SnI2O6F2, Cl substituting for O (site 1 of 3) in a sheet, 1 in 18 / r²SCAN+rVV10 (remark: doubtful) / ionization potential: 6.3 eV
potassium hexafluoroosmate(V) [R-3], (11-20) surface plane, d_slab = 3.8 Å / DFT-PBEsol / ionization potential: 6.8 eV
cobalt trichloride, neutral Cl vacancy defect (v_Cl) in a sheet, 32-atom simulation cell / HISS (remark: doubtful) / ionization potential: 8.4 eV
BaZn2Sb2 [P-3m1], (10-11) surface plane, d_slab = 10.5 Å / hybrid DFT (HSE06) / ionization potential: 3.9 eV
InSe3 [P1], sheet, 2 layers / HSE06+D3 (remark: doubtful) / ionization potential: 5.4 eV
thallium chloroplatinate [Fm-3m], (111) surface plane, d_slab = 11.2 Å / hybrid DFT (HSE06) / ionization potential: 7.6 eV
CaGe2P2 [R-3m], nanosheet, 1L nanosheet / hybrid DFT (HSE06) / ionization potential: 5.1 eV
ZrHgS2 [C2/c], (100) surface, 6.2 Å film / DFT-PBEsol / ionization potential: 5.6 eV
Y2CN2O2 [P-3m1], (11-20) surface plane, d_slab = 5.5 Å / r²SCAN+rVV10 / ionization potential: 4.5 eV
SrW2O6 [C2/m], (010) surface plane, d_slab = 17.6 Å / DFT (LDA) / ionization potential: 6.3 eV
RbLi2F3 [I4/mmm], (100) surface plane, d_slab = 3.9 Å / HISS / ionization potential: 9.2 eV
Cs5AuAs2 [R-3m], (11-20) surface plane, d_slab = 12.3 Å / hybrid DFT (HSE06) / ionization potential: 2.0 eV